DFT-HSE06 predicts that a-InGaZnO$_4$ (cooled at 270 K/ps) with interstitial H (sample mean, E$_F$ at the conduction-band edge, referenced to ½H$_2$) (remark: a learned potential made the glass; not checked against measurements) has a formation energy at the most stable site (charge +1) of -1.12 eV and a formation energy at the most stable site (charge -1, counting only the hydride at -1) of 0.55 eV.